tetragonal In2ScYN4 [#111] by PET-MAD-S 1.6 (machine-learned potential) => VRH shear modulus G 42.71 GPa, VRH Young's modulus 115.2 GPa, highest Gamma-point phonon wavenumber of the calculated cell 603.9 cm⁻¹, formation energy referenced to the P-43m phases of YSc3N4 and YIn3N4 -3.426 meV per atom, ν_H 0.349, longitudinal wave speed c_L in a polycrystal 5.822 km/s
RuO2 [P42/mnm], +1.8% shear strain between [110] and [001] by DFT (PBEsol) (remark: doubtful: the average over energy may be far from the value at the Fermi level itself, and can even change the other way) => density of electronic states g(E) within roughly 0.2 eV on either side of the Fermi level 0.586 states/eV per atom
hexagonal WSc2B6 [#191] by PET-OMAD-S (machine-learned potential) => elastic constant C44 219.4 GPa, ν_H 0.140, longitudinal wave speed c_L in a polycrystal 8.568 km/s, polycrystalline transverse sound velocity 5.544 km/s, Debye temperature Θ_D from the average sound velocity 867.0 K
tetragonal ordered TaSi1.5Ge0.5C2 [#119] by MACE-MPA-0 (machine-learned potential) (remark: without LO-TO splitting) => maximum zone-center phonon frequency (no LO-TO splitting) 572 cm⁻¹
orthorhombic Al2InP2As [#44] by DFT (PBEsol) (remark: doubtful) => static relative permittivity 12.1
Ca2Ga3Ge [Cm] by DFT (PBEsol) => computed E_g 0.00 eV
tetragonal Sn8Rh3Co [#89] by PBEsol+DMFT => computed E_g 0.00 eV
hexagonal NiBaS3 [#194] by DFT (PBEsol) => density of electronic states g(E) within roughly 0.2 eV on either side of the Fermi level 0.334 states/eV per atom
orthorhombic ordered Ba0.75Ca0.25 [#25] by r2SCAN meta-GGA (remark: doubtful) => Fermi-surface average of v_F 1.907 10⁵ m/s
Hf4PbGeAs6 [I-42m] by MACE-MPA-0 (machine-learned potential) => VRH shear modulus G 54.64 GPa, VRH Young's modulus 141.2 GPa, highest Gamma-point phonon wavenumber of the calculated cell 245.3 cm⁻¹, formation energy referenced to the P-4m2 phases of Hf2GeAs3 and Hf2PbAs3 9.284 meV per atom, ν_H 0.292, longitudinal wave speed c_L in a polycrystal 4.272 km/s
VWB4 [Immm] by DFT (PBEsol) => Debye temperature Θ_D from the average sound velocity 758.5 K
orthorhombic hafnium digermanide [#63], -1% [001] uniaxial strain by r2SCAN meta-GGA => longest Ge bond length in the first coordination shell 2.870 Å, average Poisson strain 0.316 %